DFT results

At the r2SCAN level, the Ag$_{2}$Ca$_{3}$Ge$_{4}$ (010) surface (C2/m, #12) (4.4-Å-thick slab) shows a work function of 3.46 eV.
According to SCAN+rVV10, a slab model of the (0001) surface of Zn$_{2}$Pt$_{3}$ (≈11-Å-thick layer, film plane {111} in the underlying cubic frame, outermost Pt exchanged for Rh) has a work function of 5.27 eV.
At the PBEsol level, the (110) surface of HgSnBi2 (Fm-3m) (10.8 Å film) shows a work function of 4.25 eV.
According to PBEsol, the Hg$_{2}$U (11-20) surface (P6/mmm, #191) (5.1-Å-thick slab) has a work function of 4.05 eV.
According to PBEsol, the (010) surface of La2RhSn4 (Amm2) (4.6 Å film) has a work function of 3.24 eV.
At the HSE06 level, the InPd$_{2}$ (001) surface (Pnma, #62) (12.4-Å-thick slab) shows a work function of 4.25 eV.
According to PBEsol, the Ga$_{2}$CoIr (110) surface (P4/mmm, #123) (4.2-Å-thick slab) has a work function of 4.89 eV.
At the r2SCAN level, a slab model of the (10-10) surface of In$_{3}$RhCa$_{3}$Ge$_{2}$ (around 13 Å in thickness, indices relative to the ordered structure's axes, outermost Ca exchanged for Y) shows a work function of 3.39 eV.